* VRh2Ga in No. 139, Fe atom occupying a Rh lattice site, 1 in 16: DFT (PBEsol) N(E) within ~0.4 eV of EF 0.876 states/eV per atom, total magnetic moment per cell 0.000 μ_B, largest local magnetic moment (spin contribution) 0.000 μ_B
* YTiNbIr2 in I-4m2, Ni substituting for Ir, 1 in 10: DFT (r2SCAN) N(E) within ~0.4 eV of EF 0.644 states/eV per atom
* CsCl-type VRu, Cu atom occupying a vanadium lattice site, 6.25% Cu: hybrid DFT (HSE06) N(E) within ~0.4 eV of EF 0.839 states/eV per atom
* Ba2SrCa in F-43m, Sc substituting for Ca, 1 in 8: hybrid DFT (HSE06) N(E) within ~0.4 eV of EF 1.205 states/eV per atom
* CoPt3Ni4 in No. 5: DFT (r2SCAN) N(E) within ~0.4 eV of EF 0.953 states/eV per atom, spin polarization near the Fermi level -69.94 %, largest local magnetic moment (spin contribution) 2.198 μ_B
* CrMnSb2O8 in No. 65: DFT (PBEsol) (remark: not the ground state) N(E) within ~0.4 eV of EF 0.247 states/eV per atom, spin polarization near the Fermi level 45.87 %, Voigt–Reuss–Hill shear modulus 89.90 GPa, modulus of elasticity (Hill average) 233.0 GPa, largest local magnetic moment (spin contribution) 3.099 μ_B, νH 0.296
* Sr4MoAlO8 in No. 65, neutral native Mo interstitial, 28-atom cell: r²SCAN+D3(BJ) N(E) within ~0.4 eV of EF 0.122 states/eV per atom, spin polarization near the Fermi level 99.73 %, total magnetic moment per cell 8 μ_B
* RuAl5 in No. 140, neutral Al vacancy (2-fold site), 24-atom cell: MS-B86bl N(E) within ~0.4 eV of EF 0.496 states/eV per atom
* MoVSe4 in No. 51, neutral Mo vacancy, 24-atom cell: DFT (LDA) N(E) within ~0.4 eV of EF 0.571 states/eV per atom, total magnetic moment per cell 0.001 μ_B, largest local magnetic moment (spin contribution) 0.001 μ_B
* SrCa3Rh in No. 2: BEEF-vdW N(E) within ~0.4 eV of EF 0.720 states/eV per atom
* ScZrIrAg in F-43m, neutral Sc-on-Ag antisite, 32-atom cell: DFT (PBEsol) N(E) within ~0.4 eV of EF 0.850 states/eV per atom
* InB4P5 in No. 44, Cd atom occupying an In lattice site, 1 in 5: DFT (r2SCAN) N(E) within ~0.4 eV of EF 0.085 states/eV per atom
* GaGe2Bi in I-42d, Sb substituting for Ge, 1 in 16: DFT (PBEsol) N(E) within ~0.4 eV of EF 0.216 states/eV per atom
* NbWTe4 in No. 164, neutral W vacancy, 48-atom cell: DFT (LDA) (remark: doubtful: the cells may differ in a second way, such as a distortion that only some of them made, so their differences needn't come from the stated change) N(E) within ~0.4 eV of EF 0.621 states/eV per atom
* Ge3Si2C in No. 156, Al atom occupying a Si lattice site (site 1 of 2), 1 in 18: DFT (LDA) N(E) within ~0.4 eV of EF 0.082 states/eV per atom
* La2Ir3AgSb4 in No. 21: DFT (r2SCAN) N(E) within ~0.4 eV of EF 0.445 states/eV per atom
* Hf3ZrTaS10 in No. 156: HSE06+D3(BJ) N(E) within ~0.4 eV of EF 0.164 states/eV per atom
* B2 ScPd: SCAN N(E) within ~0.4 eV of EF 0.595 states/eV per atom
* FeAlGe in No. 129: HISS N(E) within ~0.4 eV of EF 0.330 states/eV per atom
* Fe13Ga3 in No. 38, Cd atom occupying a Ga lattice site (next to 12 Fe and 2 Ga), 1 in 6: SOGGA N(E) within ~0.4 eV of EF 0.813 states/eV per atom, spin polarization near the Fermi level -28.97 %, total magnetic moment per cell 61.56 μ_B, largest local magnetic moment (spin contribution) 2.515 μ_B
* D022 TaPd3 in No. 139, Ag atom occupying a Ta lattice site, 1 in 9: DFT (PBEsol) N(E) within ~0.4 eV of EF 0.466 states/eV per atom
* ordered Si0.5Ge0.25Sn0.25 in No. 160: DFT (PBEsol) N(E) within ~0.4 eV of EF 0.063 states/eV per atom
* ZrPtIn5 in No. 123, Fe atom occupying a Pt lattice site, 1 in 4: DFT (r2SCAN) N(E) within ~0.4 eV of EF 0.442 states/eV per atom, spin polarization near the Fermi level -5.14 %, largest local magnetic moment (spin contribution) 2.330 μ_B
* Sc4AgCu2Zn in No. 166: r²SCAN+SOC N(E) within ~0.4 eV of EF 0.754 states/eV per atom
* V3Pd4 in P6/mmm: DFT (r2SCAN) N(E) within ~0.4 eV of EF 0.871 states/eV per atom
* rock-salt InP in Fm-3m, Ni substituting for In, 1 in 16: DFT (PBEsol) N(E) within ~0.4 eV of EF 0.465 states/eV per atom
* MgPd2Ga in No. 123, neutral Mg vacancy, 32-atom cell: BEEF-vdW N(E) within ~0.4 eV of EF 0.380 states/eV per atom
* Ti2TaVN2 in No. 99: AM05 N(E) within ~0.4 eV of EF 0.539 states/eV per atom
* SrPtAl2Si in No. 42: rSCAN N(E) within ~0.4 eV of EF 0.321 states/eV per atom
* titanium disilicide (TiSi2) in No. 153, Nb atom occupying a Ti lattice site, 1 in 9: r²SCAN+SOC N(E) within ~0.4 eV of EF 0.360 states/eV per atom
* D03 triiron silicide: WC N(E) within ~0.4 eV of EF 0.928 states/eV per atom, spin polarization near the Fermi level 19.11 %, largest local magnetic moment (spin contribution) 2.450 μ_B; vs expt.: ordered moment = 2.2 μB (DO3, for Fe, Fe [B] site, 8 Fe neighbours)
* Zr6AuBi2 in No. 157, neutral Au on the Zr site (11-fold site), 27-atom cell: DFT (PBEsol) N(E) within ~0.4 eV of EF 0.810 states/eV per atom